Computed values

We ran RPBE//r²SCAN+rVV10 on the etch step (*N)2(*NH)Si(NH2) + HF(g) + HF(g) → (*N)2SiF(NH2)···*NH2 + HF(g) (HF adding across the Si-N back bond (to *NH), with a second HF as the proton's relay) on a-Si₃N₄ surface at coverages of 4.3 nm⁻² for NH₂ and 4.3 nm⁻² for NH (Si site (starting bonds N 1.71, N 1.71, N 1.81, N 1.85 Å), cell area 1.16 nm²) (remark: not checked against measurements; a proton is already shared or passed in the adsorbed state; one patch of a glass that a learned potential made; one site of one small amorphous model; the surface is metastable, as it has a lower form) and found that its E_coads (both molecules before reaction, negative when bound) is -1.16 eV. When the etch step *TiCl2 + *O + HF(g) + HF(g) → *TiCl2-F + *O-H + HF(g), where F is shared with Ti (HF splitting its H-F bond over TiCl2 and O, with a second HF as the proton's relay) on rutile TiO₂(110) slab chlorinated to 2.6 terminal Cl and 2.6 bridging Cl per square nanometer (site with one Ti having initial d(Ti–O) = 1.83, 1.84, 1.96, 2.01 Å and d(Ti–Cl) = 2.47, 2.50 Å, cell area 1.15 nm²) is calculated with HSE06-D3(BJ)//r²SCAN+rVV10 (remark: not checked against measurements; includes the strain of a crowded layer; sensitive to the slab's thickness), the E_coads of both molecules before reaction (negative if bound) is -1.71 eV. We ran rev-vdW-DF2//r²SCAN+rVV10 on the etch step (*O)3Si(OH) + HF(g) + NH3(g) → (*O)2SiF(OH) + *OH + NH3(g) (HF breaking the Si-O back bond, with NH3 as the proton's relay) on a-SiO₂, surface OH number density = 4.1 per nm² (Si site, starting Si-O bonds (Å): 1.59, 1.61, 1.64, 1.65, cell 1.45 nm²) (remark: not checked against measurements; a proton is already shared or passed in the adsorbed state; one patch of a glass that a learned potential made; one site of one small amorphous model; the surface is metastable, as it has a lower form) and found that its E_coads of both molecules before reaction (negative if bound) is -1.81 eV. When the etch step (*NH)2(*O)SiF + HF(g) + NH3(g) → (*NH)2SiF2 + *OH + NH3(g) (HF breaking the Si-O back bond, with NH3 as the proton's relay) on amorphous Si₂N₂O surface bearing 1.7 NH₂ groups, 3.4 OH groups and 3.4 NH groups per square nanometer (Si–F = 1.59 Å, Si–O = 1.64 Å and Si–N = 1.69/1.71 Å at the reacting Si before scission of its 1.64 Å bond, 1.18 nm² supercell) is calculated with RPBE//r²SCAN+rVV10 (remark: not checked against measurements; a proton is already shared or passed in the adsorbed state; one patch of a glass that a learned potential made; one site of one small amorphous model; the surface is metastable, as it has a lower form), the E_coads (both molecules before reaction, negative when bound) is -0.84 eV.